| Formula | Symmetry | Case | Method | Remark | Result |
|---|---|---|---|---|---|
| Zr2RuGa3 | P6_3/mmc | neutral zirconium vacancy, calculated in a cell of 36 atoms | PBEsol | - | average DOS within approximately ±0.4 eV of the Fermi level 0.633 states/eV per atom |
| LuPd2Si2 | I4/mmm | neutral palladium vacancy, calculated in a cell of 25 atoms | HSE06 | - | average DOS within approximately ±0.4 eV of the Fermi level 0.371 states/eV per atom |
| Sc7As2Te2 | Imm2 | neutral tellurium interstitial, calculated in a cell of 33 atoms | r2SCAN+SOC | doubtful: the average over energy may be far from the value at the Fermi level itself, and can even change the other way | average DOS within approximately ±0.4 eV of the Fermi level 0.751 states/eV per atom |
| Sc2CoGa | Fm-3m | neutral cobalt vacancy, calculated in a cell of 32 atoms | HSEsol | not the ground state | average DOS within approximately ±0.4 eV of the Fermi level 0.372 states/eV per atom; spin polarisation of the electronic states near the Fermi level 5.37 %; cell spin magnetic moment 9.06 Bohr magnetons; largest local magnetic moment (spin contribution) 1.894 Bohr magnetons |